{"formula": "SrCa2P2", "sg": "P-3m1", "xc": "r²SCAN", "single-crystal elastic constant C44 [GPa]": 35.71, "ν_VRH": 0.259, "longitudinal sound velocity v_l (polycrystalline) [km s⁻¹]": 5.399, "transverse wave speed c_T in a polycrystalline solid [km s⁻¹]": 3.079, "Debye temperature Θ_D from the average sound velocity [K]": 332.6}
{"formula": "Cs3NaTe4", "sg": "Immm", "xc": "PET-MAD-S 1.6 (machine-learned potential)", "mean atomic volume [Å^3/atom]": 49.7}
{"formula": "Ba4GaO(110) surface", "sg": "Pmn2_1", "case": "12.4 Å film", "xc": "r²SCAN", "average nearest-neighbor distance [Å]": 2.686, "distance between the top and bottom atomic planes of the slab [Å]": 11.49, "shortest interatomic contact [Å]": 2.393}
{"formula": "Au3In3Sn2", "case": "(110)-oriented slab, about 10 Å thick ({110} on the underlying tetragonal axes)", "xc": "r²SCAN", "average DOS within approximately ±0.2 eV of the Fermi level [states/eV per atom]": 0.358}
{"formula": "Ca3SnSe4(110) surface", "sg": "P4/mmm", "case": "8.8 Å film", "xc": "HSE", "average nearest-neighbor distance [Å]": 2.926, "distance between the top and bottom atomic planes of the slab [Å]": 6.024, "shortest interatomic contact [Å]": 2.874}
{"formula": "ordered Ti5Ge1.5Si1.5", "sg": "Amm2", "xc": "HISS", "average DOS within approximately ±0.4 eV of the Fermi level [states/eV per atom]": 0.388}
{"formula": "Ta2WB2", "case": "(100)-oriented slab, about 12 Å thick (on the ordered crystal's own axes), with Mo for the outermost Ta", "xc": "HSE12s", "average DOS within approximately ±0.2 eV of the Fermi level [states/eV per atom]": 0.356}
{"formula": "Fe6Ni8AlGa", "sg": "Cmmm", "xc": "HSE", "remark": "doubtful: it includes the strain energy of another functional's geometry", "formation enthalpy [eV per atom]": -0.22}
{"formula": "CaTlI3", "sg": "P21/m", "case": "sheet, 3 layers", "xc": "vdW-DF-cx", "hole effective mass (harmonic mean over directions) [m_0]": 1.633}
{"formula": "Rb2PdI6", "sg": "I4/m, No. 87", "case": "neutral I-on-Pd antisite, 36-atom cell", "xc": "GGA-PBEsol", "remark": "doubtful", "M_tot per cell [Bohr magnetons]": 0.498, "highest spin magnetic moment among all atomic sites [Bohr magnetons]": 0.112}
{"formula": "Cs2IrClBr5", "sg": "I4mm", "case": "neutral Br vacancy (V_Br) (site 1 of 2), 36-atom cell", "xc": "r²SCAN", "mean radial shift ⟨Δr⟩ of the defect's first neighbours (negative if inward) [Å]": 0.174, "displacement d_max of the most displaced host atom [Å]": 0.174}
{"formula": "A15 V3Ge", "sg": "Pm-3n", "case": "Be substituting for Ge, 1 in 8", "xc": "GGA-PBEsol", "average DOS within approximately ±0.4 eV of the Fermi level [states/eV per atom]": 1.310}